First-principles data

Task: estimate the PBEsol on HSE06 geometries result for an oxygen divacancy (V(O)–V(O)) in monoclinic HfO₂ (charge -3, spin 1/2, on the O site with 4 Hf at a mean 2.20 Å and the O site with 4 Hf at a mean 2.20 Å, about Ci symmetry, nucleus: Hf with 7 O at 2.06 to 2.26 Å, 3.37 Å from the atom with the most spin, mean of 2 alike) (remark: hardly checked against measurements for such a metal; the orbital term is left out, and may be large; the isotropic part lacks core polarization).
Answer: ¹⁷⁷Hf Fermi contact hyperfine interaction 13.4 MHz and ¹⁷⁷Hf anisotropic hyperfine parameter b (A∥ = a + 2b) -0.22 MHz